Simulation summary

C interstitial (C_i) near the interface, nitrided SiO2 on 4H-SiC polar faces, 0.6 Å into the amorphous SiO2 from interface 2, the C face, (000-1), of 4H-SiC against nitrided SiO2, bonded to 1 N + 1 O + 1 Si at charge +2, bonded to 1 N + 1 O + 2 Si at charge -2
functional: HSE06
remark: one site in one model
total spin magnetic moment (q = +2): 0.00 μ_B
length of the shortest bond formed by the C atom, with O, charge state +2: 1.274 Å
intrinsic atomic orbital (IAO) partial charge of C in charge state +2: 0.23 e

N vacancy with 2 H atoms added near the interface between SiO2 and the polar faces of GaN, depth 1.3 Å in the GaN, Ga-polar (0001) face against SiO2, interface 1
functional: HSE06
remark: one site in one model; the passivant doesn't stay bonded at the defect; the defect moves or rebonds away from this site; its depth differs with its charge
total spin magnetic moment (q = +4): 1 μ_B
peak single-atom spin from Hirshfeld population analysis, on Ga, in the +4 charge state: 0.52 μ_B